DFT results

formula  space group  system  method  remark  ²⁷Al isotropic hyperfine coupling constant [MHz]  axial part b of the aluminum-27 hyperfine interaction (A∥ = A<sub>iso</sub> + 2b) [MHz]
wurtzite AlN  P63mc  N on Al's site, charge +3, spin 1/2, about Cs symmetry, nucleus: Al with 4 N at 1.88 to 1.91 Å, 4.77 Å from the atom with the most spin, mean of 2 alike  HSE06  the isotropic part lacks core polarization  1.08  0.21